Simulation summary

[r²SCAN with half a core hole] amorphous In-Ga-O with In:Ga = 1:5, O atom (neighbours Ga at 1.83 Å (which has 5 O), Ga at 1.92 Å (5 O), In at 2.16 Å (6 O)), defect-free, quenched sample 4, 1 eV broadening, energy scale calibrated to ZnO's measured peak (remark: not checked against measurements; a learned potential made the glass): O K-edge XAS peak cross-section (1st of 3 peaks) = 1.28 Mb, maximum cross-section σ_max of O K-edge absorption peak 2 of 3 = 0.80 Mb, O K-edge XANES intensity at the top of peak 3 of 3 (as a cross section) = 0.82 Mb
[r²SCAN with a full core hole] amorphous Ga-Zn oxide (Ga:Zn = 1:5), O atom (neighbours Zn at 1.95 Å (which has 4 O), Zn at 1.97 Å (4 O), Zn at 1.99 Å (4 O), Zn at 2.01 Å (4 O); 2.16 Å from the defect) at an O vacancy (charge +2; the missing O was bonded to 4 Zn; nearest metals Zn at 2.1 Å, Zn at 2.4 Å, Zn at 2.5 Å, Zn at 2.5 Å and Zn at 3.0 Å), 1 eV broadening, energy scale calibrated to ZnO's measured peak (remark: not checked against measurements; a learned potential made the glass): O K-edge XAS peak cross-section (1st of 3 peaks) = 1.02 Mb, maximum cross-section σ_max of O K-edge absorption peak 2 of 3 = 0.77 Mb, O K-edge XANES intensity at the top of peak 3 of 3 (as a cross section) = 0.48 Mb
[LAK with a full core hole on r²SCAN geometries] amorphous Ga-Zn oxide (Ga:Zn = 5:1), O atom (neighbours Ga at 1.89 Å (which has 5 O), Ga at 1.90 Å (5 O), Zn at 1.90 Å (5 O)), defect-free, quenched sample 2, 1 eV broadening, energy scale calibrated to ZnO's measured peak (remark: not checked against measurements; a learned potential made the glass): O K-edge XAS peak cross-section (1st of 3 peaks) = 1.13 Mb, maximum cross-section σ_max of O K-edge absorption peak 2 of 3 = 0.57 Mb, O K-edge XANES intensity at the top of peak 3 of 3 (as a cross section) = 0.85 Mb
[LAK with a full core hole on r²SCAN geometries] a-InGaZnO4 (cooling rate 270 K/ps), O atom (neighbours Ga at 1.80 Å (which has 4 O), Zn at 1.93 Å (4 O), In at 2.25 Å (6 O)), defect-free, quenched sample 4, 1 eV broadening, energy scale calibrated to ZnO's measured peak (remark: not checked against measurements; a learned potential made the glass): O K-edge XAS peak cross-section (1st of 2 peaks) = 0.89 Mb, maximum cross-section σ_max of O K-edge absorption peak 2 of 2 = 0.77 Mb